First-principles data

crystal	case	functional	minimum O–F interatomic distance in charge state +2 [Å]	distance of the O atom from the lattice site, charge +2 [Å]	minimum O–F interatomic distance in charge state +1 [Å]	distance of the O atom from the lattice site, charge +1 [Å]	minimum O–Ca interatomic distance in charge state 0 [Å]	distance of the O atom from the lattice site, charge 0 [Å]
fluorite CaF₂	O-for-F substitution	DFT (r2SCAN)	1.43	0.17	2.43	0.01	2.38	0.00